DFT results

- bare zinc-blende ZnS(110), O atom (bonded to C, and to Zn of the surface; accepting an H bond from O) of intact adsorbed acetylacetone (enol), coverage 0.82 per nm²: PBEsol ΔSCF on r2SCAN+rVV10 geometries (remark: not checked against measurements; less sure, as electrons probably drifted into a level that the hole pulls down) core-level O 1s binding-energy shift (relative to O bonded to C in gaseous Hacac) 0.41 eV
- amorphous In-Ga mixed oxide with a molar In-to-Ga ratio of 1:1, O atom (bonded to 1 In and 2 Ga; 3.51 Å from the defect) at an O vacancy holding one H (charge +1; as H on metal; the missing O was bonded to 3 In and 1 Ga; nearest metals In at 2.5 Å, In at 2.5 Å, In at 2.7 Å, Ga at 2.7 Å and In at 3.0 Å): LAK on r2SCAN geometries (remark: such values missed their lab check; a learned potential made the glass; includes a lasting rearrangement of the glass) quadrupole coupling C_Q of ¹⁷O 5.34 MHz
- α-Al2O3 in R-3c, C on O's site next to La on Al's site, charge +1, spin 1/2, about C1 symmetry, nucleus: O with 3 Al at 1.82 to 2.14 Å, 2.35 Å from the atom with the most spin: PBEsol on HSE06 geometries (remark: this charge is never the stable one) isotropic ¹⁷O hyperfine coupling a -78.8 MHz, axial ¹⁷O hyperfine coupling b (A∥ = a + 2b) -22.2 MHz, quadrupole coupling eQVzz/h of ¹⁷O 2.39 MHz, net spin on the atom (in its Voronoi cell) 0.141 electrons
- orthorhombic HfO2 (hafnium dioxide) in Pca2_1, no. 29, Al at the Hf position complexed with N at the O position, charge +3, at a 3-fold site of O, C1 symmetry, atom: the defect's Al, with 4 O, 1 N and 2 Hf as neighbours: r²SCAN single-atom (Einstein) wavenumber (stiffest axis, with all other atoms held) 567 cm-1, single-atom (Einstein) wavenumber (middle axis, with all other atoms held) 476 cm-1, single-atom (Einstein) wavenumber (softest axis, with all other atoms held) 374 cm-1